First-principles data

formula & method & remark & energy of the surface-bond-breaking configuration relative to the lowest-energy intact configuration [eV] \\
\hline
adsorbed rhenium cluster of 4 atoms on single-layer MoSe₂ & r2SCAN+rVV10 & this method missed its lab check; reactions weren't searched for, so a lower one may exist & -3.21 \\